Computed values

compound  space group  case  functional  remark  result  experiment
TiNbC2  P2/m  -  r²SCAN  -  density 6.375 g/cm³; mean nearest-neighbor separation 2.178 Å; lattice constant a 5.398 Å; unit-cell parameter b 3.121 Å; c lattice constant 7.644 Å; ∠(a, c) of the conventional cell 90.11 deg  -
Ti2SiGe3  C2  (100) surface, 4.3 Å film  r²SCAN  -  density of states within about 0.2 eV of the Fermi energy 0.670 states/eV per atom  -
Cd3S2Te  P3m1  biaxially strained by -3% in the ordered crystal's own (0001) plane  PBEsol0  -  calculated largest spacing between adjacent energy levels near the Fermi level 1.171 eV; calculated energy gap between occupied and unoccupied states 1.171 eV  -
ordered WSe0.5Te1.5  P3m1  As substituting for Te (As_Te) (site 1 of 3), 8.33% As doping  LDA  doubtful: the moment doesn't fit the electron count, so bands are partly filled on this k-mesh  total spin magnetic moment of the cell 0.624 μB; maximum local spin moment 0.080 μB  -
zinc blende CdSe  F-43m  -  GGA-PBEsol  -  lattice constant a 6.090 Å; density 5.628 g/cm³; mean nearest-neighbor separation 2.637 Å; shortest nearest-neighbor distance 2.637 Å  a = 6.05 Å (β (cubic)), density 5.74 g/cm³ (zincblende, 300 K)
GeBi2Te4  R-3m  two-dimensional (2D) nanosheet, 1-layer  PET-OMat-S (machine-learned potential)  doubtful: it includes the strain energy of another functional's geometry  heat of formation -0.18 eV per atom  -
ε-Au3In  -  Sn substituting for In (Sn_In), 25% Sn doping  GGA-PBEsol  -  density of states within about 0.4 eV of the Fermi energy 0.323 states/eV per atom  -
InSbSe3  -  P substituting for Se (P_Se) (next to 3 Sb) in a sheet, 8.33% P doping  HSE  -  total spin magnetic moment of the cell 1 μB; maximum local spin moment 0.095 μB  -
CdMnS2  R3m  (11-20)-oriented surface, film thickness 4.1 Å  GGA-PBEsol  not the ground state  CBM depth below vacuum 4.24 eV  -
1T-HfSe2  -  two-dimensional (2D) nanosheet, 1-layer  CHGNet 0.3.0+D3(BJ) (machine-learned potential)  -  cleavage energy E_cl 0.44 J/m^2  -
WO3  P-42_1m  N substituting for O (N_O) (next to 1 W), 8.33% N doping  r²SCAN  -  avg. dopant–NN distance 1.915 Å; volume change per atom 0.960 %  -
PbSn4Se5  I4/mmm  -  MACE-MPA-0 (machine-learned potential)  -  atomic volume 28.2 Å³ per atom  -
PtPdGe2  Pmn2_1  -  LDA  doubtful: it includes the strain energy of another functional's geometry  heat of formation -0.52 eV per atom  -
wurtzite AlAs  P6_3mc  (10-10)-oriented surface, film thickness 7.0 Å  GGA-PBE  -  CBM depth below vacuum 3.77 eV  AlAs (zincblende, F-43m): electron affinity 3.5 eV (298 K)
ordered Sc2S1.5Se1.5  -  two-dimensional (2D) nanosheet  HSE  -  CBM depth below vacuum 4.65 eV  -
o-HfO2  Pca2_1  (100)-oriented surface, film thickness 10.5 Å  r²SCAN  doubtful: it includes the strain energy of another functional's geometry  surface energy per unit area 1.56 J/m^2  -
fcc Sn  -  (111)-oriented surface, film thickness 11.2 Å  GGA-PBE  -  density of states within about 0.2 eV of the Fermi energy 0.558 states/eV per atom  -
HfZrO4  P-4m2  neutral O vacancy (next to 2 Zr), 24-atom cell  GGA-PBEsol  -  calculated largest spacing between adjacent energy levels near the Fermi level 2.803 eV; calculated energy gap between occupied and unoccupied states 1.048 eV  -
H16As3PF4  Cm  -  PBE+D3(BJ)  -  CBM effective mass 0.60 m0  -
HfZr2N3  Immm  -  PET-OMat-S (machine-learned potential)  -  atomic volume 12.0 Å³ per atom  -
NbSe2  P6_3/mmc  two-dimensional (2D) nanosheet, number of layers: 5  LDA  -  density of states within about 0.2 eV of the Fermi energy 0.917 states/eV per atom  -
CuAl3  C2/m  (010)-oriented surface, film thickness 9.8 Å  LDA  doubtful: it includes the strain energy of another functional's geometry  surface energy per unit area 1.13 J/m^2  -
In2GaAs2Sb  P3m1  (11-20)-oriented surface, film thickness 4.3 Å  WC  -  CBM depth below vacuum 3.57 eV  -
CoCuSi2  Pmc2_1  (010)-oriented surface, film thickness 11.3 Å  r²SCAN  doubtful: it includes the strain energy of another functional's geometry  surface energy per unit area 1.82 J/m^2  -
AlBP2  P3m1  neutral B vacancy (V_B) (site 2 of 3), 48-atom host supercell  r²SCAN  -  average displacement of first-nearest-neighbor atoms away from the defect site -0.337 Å; maximum host-atom displacement 1.772 Å  -
C40 VSi2  -  (0001)-oriented surface, film thickness 10.6 Å  PW91  -  calculated E_gap 0.00 eV  bulk VSi2 (P6222): band gap 0 eV (a metal, no gap)
Hf4ZrAl3  P-6m2  -  GGA-PBEsol  -  atomic volume 19.5 Å³ per atom  -
Ta2O5  Pmmn  (010) surface, 19.5 Å film  GGA-PBE  -  E_vac − E_VBM 5.56 eV  -
ordered HfTa0.75Nb0.25Re  P2/m  -  TPSS  doubtful: it includes the strain energy of another functional's geometry  heat of formation -0.31 eV per atom  -
WGeSi  C2/m  -  PET-OMAD-S (machine-learned potential)  -  compression modulus 200 GPa  -
PbZnSe2  R3m  two-dimensional (2D) nanosheet, 1-layer  HSE03  -  calculated E_gap 2.00 eV  -
ZrO2  C2/m  (100)-oriented surface, film thickness 6.3 Å  r²SCAN  -  mean nearest-neighbor separation 2.005 Å; slab thickness between the outermost nuclei 4.362 Å; shortest nearest-neighbor distance 1.955 Å  -